DFT results

At the DFT-r2SCAN level, the (0 0 1) Ba2 Ga1 N2 O1 Sn1 Ta1 surface (No. 129) shows a surface formation energy of 0.34 J/m^2.

According to r2SCAN+rVV10, Nb1 Se1 Te1 (No. 164) (remark: the magnetic order is undecided) has a maximum local magnetic moment of 0.54 Bohr magnetons, a μ_0M_s of 0.14 T, an absolute value of the spin polarization at EF of 59 % and an energy of the lowest non-ferromagnetic order relative to the ferromagnetic state of 0.0 meV per magnetic atom.

At the DFT-r2SCAN level, Al1 Cd2 K1 O4 (No. 121) shows a magnetization M of 0.00 μ_B/atom.

At the DFT-HSE06 level, Cs2 Ge1 Te3 (No. 12) shows a volume per atom of 48.3 A^3/atom.